Calculated properties

GaAlAs2:Se (P-4m2, 6.25% of As sites, [Se] = 1.4×10²¹ cm⁻³), ordered alloy, periodic array of neutral dopants, at the undoped r2SCAN lattice, no spin-orbit coupling | TASK on r2SCAN geometries (remark: not checked against measurements) | energy shift of the top of the valence band on doping, with the cores of the host atoms lined up: -0.132 eV | Bloch character retained by the valence band edge: 97 % | percentage contribution of selenium to the valence band maximum (VBM): 2.8 % | shift of the conduction band minimum on doping, referenced to the host atomic cores: -0.133 eV | unfolded spectral weight of the conduction band minimum: 98 % | Se-projected weight of the conduction-band edge: 2.8 %
Zn2SnO4 (P4122) with 6.25% of the Zn sites occupied by Ti (1.5×10²¹ cm⁻³), periodic array of neutral dopants, site beside 6 O, at the undoped r2SCAN lattice, site symmetry 2, no spin-orbit coupling | LAK on r2SCAN geometries (remark: not checked against measurements) | energy shift of the top of the valence band on doping, with the cores of the host atoms lined up: -0.092 eV | Bloch character retained by the valence band edge: 87 % | percentage contribution of titanium to the valence band maximum (VBM): 0.2 % | VBM spin splitting (minority − majority): 0.001 eV | shift of the conduction band minimum on doping, referenced to the host atomic cores: 0.000 eV | unfolded spectral weight of the conduction band minimum: 97 %
silicon-doped P6₃mc AlN with 1.39% substitution on the aluminum sublattice (6.7×10²⁰ dopant atoms/cm³), periodic array of neutral dopants, at the undoped r2SCAN lattice, site symmetry m, no spin-orbit coupling | r2SCAN (remark: not checked against measurements; another form is close in energy, and other methods may prefer it) | energy shift of the top of the valence band on doping, with the cores of the host atoms lined up: -0.010 eV | Bloch character retained by the valence band edge: 98 % | percentage contribution of silicon to the valence band maximum (VBM): 0.1 % | VBM spin splitting (minority − majority): 0.005 eV | shift of the conduction band minimum on doping, referenced to the host atomic cores: 0.003 eV | unfolded spectral weight of the conduction band minimum: 85 %
GaAlAs2 (P-4m2) with Si on 6.25% of the As sites (1.4×10²¹ cm⁻³), ordered alloy, periodic array of neutral dopants, at the undoped r2SCAN lattice, no spin-orbit coupling | LAK on r2SCAN geometries (remark: not checked against measurements) | energy shift of the top of the valence band on doping, with the cores of the host atoms lined up: 0.215 eV | Bloch character retained by the valence band edge: 91 % | percentage contribution of silicon to the valence band maximum (VBM): 8.8 % | shift of the conduction band minimum on doping, referenced to the host atomic cores: 0.118 eV | unfolded spectral weight of the conduction band minimum: 98 % | Si-projected weight of the conduction-band edge: 1.7 %
heavily magnesium-doped BAs (F-43m, 2.3×10²¹ dopant atoms/cm³ on 6.25% of the boron sites), periodic array of neutral dopants, at the undoped r2SCAN lattice, no spin-orbit coupling | r2SCAN (remark: not checked against measurements) | energy shift of the top of the valence band on doping, with the cores of the host atoms lined up: 0.398 eV | Bloch character retained by the valence band edge: 77 % | percentage contribution of magnesium to the valence band maximum (VBM): 2.6 % | shift of the conduction band minimum on doping, referenced to the host atomic cores: 0.147 eV | unfolded spectral weight of the conduction band minimum: 90 % | Mg-projected weight of the conduction-band edge: 1.5 %
In-doped wurtzite CdSe (P6₃mc) with In on 1.39% of the Cd sites (2.4×10²⁰ cm⁻³), periodic array of neutral dopants, at the undoped r2SCAN+rVV10 lattice, no spin-orbit coupling | r2SCAN (remark: not checked against measurements) | energy shift of the top of the valence band on doping, with the cores of the host atoms lined up: -0.021 eV | Bloch character retained by the valence band edge: 99 % | percentage contribution of indium to the valence band maximum (VBM): 0.0 % | shift of the conduction band minimum on doping, referenced to the host atomic cores: -0.055 eV | unfolded spectral weight of the conduction band minimum: 98 % | In-projected weight of the conduction-band edge: 2.9 %
InAlP2:Sn (P-4m2, 12.5% of Al sites, [Sn] = 1.4×10²¹ cm⁻³), ordered alloy, periodic array of neutral dopants, at the undoped r2SCAN lattice, no spin-orbit coupling | LAK on r2SCAN geometries (remark: not checked against measurements) | energy shift of the top of the valence band on doping, with the cores of the host atoms lined up: -0.042 eV | Bloch character retained by the valence band edge: 97 % | percentage contribution of tin to the valence band maximum (VBM): 1.2 % | VBM spin splitting (minority − majority): 0.031 eV | shift of the conduction band minimum on doping, referenced to the host atomic cores: -0.067 eV | unfolded spectral weight of the conduction band minimum: 98 %
hafnium-doped P6₃mc GaN with 1.39% substitution on the gallium sublattice (6.1×10²⁰ dopant atoms/cm³), periodic array of neutral dopants, at the undoped r2SCAN lattice, no spin-orbit coupling | TASK on r2SCAN geometries (remark: not checked against measurements) | energy shift of the top of the valence band on doping, with the cores of the host atoms lined up: -0.048 eV | Bloch character retained by the valence band edge: 97 % | percentage contribution of hafnium to the valence band maximum (VBM): 0.2 % | shift of the conduction band minimum on doping, referenced to the host atomic cores: -0.022 eV | unfolded spectral weight of the conduction band minimum: 99 % | Hf-projected weight of the conduction-band edge: 0.3 %
hexagonal AlN (P63mc) with Te substituting for 6.25% of the N atoms (3.0×10²¹ cm⁻³), periodic array of neutral dopants, at the undoped r2SCAN lattice, no spin-orbit coupling | TASK on r2SCAN geometries (remark: not checked against measurements; the structure may be peculiar to so small a cell) | energy shift of the top of the valence band on doping, with the cores of the host atoms lined up: 0.493 eV | Bloch character retained by the valence band edge: 58 % | percentage contribution of tellurium to the valence band maximum (VBM): 30 % | VBM spin splitting (minority − majority): 0.020 eV
wurtzite CdSe (P63mc) with Al on 1.39% of the Cd sites (2.4×10²⁰ cm⁻³), periodic array of neutral dopants, at the undoped r2SCAN+rVV10 lattice, no spin-orbit coupling | TASK on r2SCAN geometries (remark: not checked against measurements) | energy shift of the top of the valence band on doping, with the cores of the host atoms lined up: -0.027 eV | Bloch character retained by the valence band edge: 97 % | percentage contribution of aluminum to the valence band maximum (VBM): 0.0 % | shift of the conduction band minimum on doping, referenced to the host atomic cores: -0.043 eV | unfolded spectral weight of the conduction band minimum: 99 % | Al-projected weight of the conduction-band edge: 0.6 %